Calculated properties

SevenNet-0 (machine-learned potential) predicts that tetragonal VFe2NiPt2 (I4mm) has a formation energy per atom of -0.2 eV/atom.
LDA predicts that the (001) surface of NpN (Fm-3m) (19.2 Å film) (remark: doubtful: differences from other cells or methods may come from unequal k-meshes, smearings or other settings) has a maximum local spin moment of 2.661 μ_B.
MS-B86bl gives silver on the tantalum site (AgTa) (3-fold site) in hexagonal tantalum mononitride (P-62m) (dopant: Ag, 16.7%) an electronic DOS in a window of about ±0.4 eV centered on the Fermi energy of 0.320 states/eV per atom.
HSE06 gives tetragonal IrRh2Zn (I-4m2) (remark: doubtful: the average over energy may be far from the value at the Fermi level itself, and can even change the other way) an electronic DOS in a window of about ±0.4 eV centered on the Fermi energy of 0.519 states/eV per atom.
vdW-DF3-opt2 predicts that Ir substituting for Co (next to 6 Ge and 3 Hf) in HfCoGe (P-62c) (1 in 12) has an electronic DOS in a window of about ±0.4 eV centered on the Fermi energy of 0.443 states/eV per atom.
HSE12+SOC gives BaSiS3 (C2/m) a theoretical energy gap of 4.2 eV.
r2SCAN gives a (010) film of PtAg3 (about 8 Å thick ({110} on the underlying cubic axes), with Cd for the outermost Ag) an electronic DOS in a window of about ±0.2 eV centered on the Fermi energy of 0.413 states/eV per atom.
PBEsol gives tetragonal Hf2ZrNi (P4/mmm) a volume of 18 A^3/atom.
r2SCAN+D3(BJ)-ATM gives triclinic Mg4ZnIn5 (P-1) a volume of 22 A^3/atom.
HSE06 predicts that tin on the arsenic site (SnAs) in tetragonal SrFe2PAs (I4mm) (1 out of 5) has a substitutional energy of 1.8 eV.
r2SCAN+SOC predicts that bismuth on the palladium site (BiPd) in pyrite-type palladium diselenide (1 out of 8) has an electronic DOS in a window of about ±0.4 eV centered on the Fermi energy of 0.520 states/eV per atom.
r2SCAN gives the (001) surface of Ge2Si3 (C2/c) (12.4 Å film, hydrogen-capped) an electron affinity (EA) of 3.5 eV.
r2SCAN predicts that silicon on the gallium site (SiGa) (site 2 of 2) in famatinite InGa3As4 (1 out of 12) has a cell length a of 5.806 Å, a unit cell dimension c of 11.49 Å, an avg. dopant–NN distance (4 neighbors) of 2.399 Å and a relative change in volume per atom of 0.546 %.
r2SCAN+D3(BJ)-ATM+SOC gives Na substituting for Ca in Ca2Mg3Ir (P63/mmc) (1 in 12) an electronic DOS in a window of about ±0.4 eV centered on the Fermi energy of 0.546 states/eV per atom.
PET-OMat-S (machine-learned potential) predicts that the (010) surface of Y6Bi3TeSe2 (C2/m) (12.8 Å film) has a surface energy γ of 0.8 J m⁻².
r2SCAN+D3(BJ)-ATM gives monoclinic AlPSe3 (C2/m) a theoretical maximum gap around the Fermi energy of 0.910 eV and a theoretical energy gap between occupied and unoccupied states of 0.910 eV.